formula  space group  theory  formation enthalpy [eV per atom]  experiment
trigonal F₆Li₂Ni  No. 149  r2SCAN+U  -2.3  -
monoclinic BiCl₂F₂Rb  No. 11  r2SCAN+rVV10  -2.2  -
monoclinic Fe₂O₃  No. 14  r2SCAN+U  -1.6  Fe2O3 (R-3c): formation enthalpy = -825.5 kJ/mol (298 K)
NaNbO2  R3m  DFT-HSE06  -2.3  -
hexagonal SnZr₇  No. 187  DFT-r2SCAN  -0.1  -
monoclinic BeO₄W  No. 13  DFT-r2SCAN  -2.4  -
BeScF5  I-4  DFT-r2SCAN  -3.9  -
Li2PdPt  Pnnm  r2SCAN+rVV10  -0.5  -
tetragonal B₃Ge₂Li₂O₁₂V  No. 82  DFT-r2SCAN  -2.3  -
tetragonal Ir₄MgRh₄  No. 139  DFT-PBEsol  0.0  -
monoclinic BrScTe  No. 11  r2SCAN+D4  -1.6  -
tetragonal Mn₂PtZn  No. 139  DFT-r2SCAN  -0.5  -